DFT results

Within r²SCAN+rVV10, single-layer α-In2Se3-structured Ga2S2Se with atomic planes S/Ga/Se/Ga/S from the bottom up (in a form that is polar, but stacked as AbBaC, on the polar form's lattice) (remark: not checked against measurements) is found to have an E − E_polar of 0.59 meV per 5-atom cell.